r²SCAN+rVV10 gives K2Cd3Te4 in Pnma a formation energy of -0.8 eV/atom.